At the DSH level, C6H4Br2O2Se (No. 7) shows a calculated band gap of 5.69 eV. According to vdW-DF-cx, MgMnF6 (P312) has a calculated band gap of 2.10 eV. According to N12-SX, Ag7Ge (No. 225) has a calculated band gap of 0.00 eV. At the PBEsol+DMFT level, V2CoSi2 (No. 127) shows a calculated band gap of 0.00 eV. According to r²SCAN+D4, C34H44 (No. 2) has a calculated band gap of 1.66 eV. According to r²SCAN0, CaH2 (No. 225) (+1% biaxial strain in the (001) plane, other dimensions held) has a calculated band gap of 2.03 eV. At the mTASK level, InGa6P4Sb3 (Cm) (+1.5% uniaxial strain along [010]) shows a calculated band gap of 0.87 eV. At the rev-vdW-DF2 level, ReMoTiS6 (No. 8) shows a calculated band gap of 0.00 eV. At the SOGGA level, FeZr2Hf4As2 (No. 38) (-2% uniaxial strain along [010]) shows a calculated band gap of 0.00 eV. At the PBEsol+DMFT level, Fe2Y4Mg3 (No. 10) shows a calculated band gap of 0.00 eV. At the HISS level, Pb2La5O12 (No. 12) shows a calculated band gap of 0.00 eV. According to PBEsol+DMFT, Ni6PtCr (No. 123) has a calculated band gap of 0.00 eV. According to GW (G0W0@HSE06), Ni2ZnBr6 (No. 162) (on the lattice of CdNi2Br6) has a calculated band gap of 5.27 eV. At the BLYP level, Zr6RuRh (I4/mmm) shows a calculated band gap of 0.00 eV. According to HSE06+D3(BJ), BiSb3As4Te4 (No. 8) (on the lattice of BiSb3As4Se4) has a calculated band gap of 0.00 eV. At the HISS level, CsLaSe2 (No. 166) shows a calculated band gap of 3.22 eV. According to rSCAN, Al3In3P2As4 (No. 156) (+1.5% biaxial strain in the (0001) plane, other dimensions held) has a calculated band gap of 0.92 eV. At the mBJ level, Cd8S6TeSe (No. 6) shows a calculated band gap of 2.30 eV. At the r²SCANh level, Pb2S3 (No. 148) shows a calculated band gap of 0.74 eV. According to WC, Pb8S5Se3 (No. 12) (C2/m order with 46% unlike pairs) has a calculated band gap of 0.30 eV. According to HSE, Sc5GaInSb7 (No. 160) (on the lattice of InGaAl5Sb7) has a calculated band gap of 1.02 eV. At the optB88-vdW level, C10H18Br2N4S2Sn (No. 2) (at 0.5 GPa) shows a calculated band gap of 3.45 eV. According to HSEsol, GaRu3Ge2 (No. 194) has a calculated band gap of 0.00 eV. According to SCAN+rVV10, Lu2TeS (R3m) has a calculated band gap of 0.00 eV. According to HSEsol, TaRh (Pmma) has a calculated band gap of 0.00 eV. In the lab, TaRh (phase not stated) shows a band gap of 0 eV (a metal, no gap). According to GGA-PBEsol, Sc2AsTe (No. 194) has a calculated band gap of 0.00 eV. According to HSE06+D3, GaSCl (No. 160) (on the lattice of AlSCl) has a calculated band gap of 4.01 eV. At the M06-2X level, Mn2Mg2S3Se (No. 8) (+3% uniaxial strain along [001], other dimensions held) shows a calculated band gap of 5.15 eV. At the OFR2 level, AlPtLaO6 (No. 149) shows a calculated band gap of 0.00 eV. According to HSE06+D3(BJ), C12H16NiO2Se8 (No. 2) (on the lattice of C12H16NiO2S8) has a calculated band gap of 0.85 eV. At the HSE level, SrCu2SiS4 (P-42c) shows a calculated band gap of 1.96 eV. Measurements on SrCu2SiS4 (trigonal) find a band gap of 3.4 eV. According to HSE, orthorhombic tridymite (SiO2) (No. 20) (-2% uniaxial strain along [100]) has a calculated band gap of 7.46 eV. As measured, unstrained SiO2 (hexagonal, P3121) has a band gap of 8.9 eV (direct).